compound & space group & theory & valence-band spin-splitting energy [meV] & valence-band spin-splitting coefficient α [eV Å] & spin-orbit-induced spin splitting in the conduction band [meV] & conduction band spin splitting parameter αc [eV Å] \\
\hline
monoclinic ordered In0.5GaAl0.5Se3 & #15 & r²SCAN + spin-orbit coupling & 0.00 & 0.00 & 0.00 & 0.00 \\
orthorhombic C6H2CaO4S & #57 & r²SCAN + spin-orbit coupling & 0.00 & 0.00 & 0.00 & 0.00 \\
orthorhombic AgGaSeS & #24 & r²SCAN + spin-orbit coupling & 23 & 0.28 & 0.00 & 0.06 \\
trigonal SrSiTeO6 & #163 & r²SCAN + spin-orbit coupling & 0.00 & 0.00 & 0.00 & 0.00 \\
triclinic C8H7Br3N2O3 & #2 & r²SCAN + spin-orbit coupling & 0.00 & 0.00 & 0.00 & 0.00 \\
monoclinic BaCuBS3 & #12 & r²SCAN + spin-orbit coupling & 0.00 & 0.00 & 0.00 & 0.00 \\
rhombohedral KLi2Cu3As2 & #166 & r²SCAN + spin-orbit coupling & 0.00 & 0.00 & 0.00 & 0.00 \\
rhombohedral platinum(IV) sulfide (PtS2) & #166 & r²SCAN + spin-orbit coupling & 0.00 & 0.00 & 0.00 & 0.00 \\
trigonal Ba3MgPa2O9 & #164 & r²SCAN + spin-orbit coupling & 0.00 & 0.00 & 0.00 & 0.00 \\
triclinic C15H15NO3S & #2 & r²SCAN + spin-orbit coupling & 0.00 & 0.00 & 0.00 & 0.00 \\
monoclinic ordered GeSe0.5S0.5 & #11 & r²SCAN + spin-orbit coupling & 0.00 & 0.00 & 0.00 & 0.00 \\
Hf2Pd2GaBi & I-42d & r²SCAN + spin-orbit coupling & 12 & 0.27 & 12 & 0.29 \\